Simulation summary

TiCr2B2 in I4/mmm
functional: DFT-r2SCAN
real permittivity ε′ at 633 nm: 3.3
imaginary part of the dielectric function at 633 nm: 30

Co3 Rh1 in Pm-3m
functional: DFT-r2SCAN
real permittivity ε′ at 633 nm: -7.2
imaginary part of the dielectric function at 633 nm: 28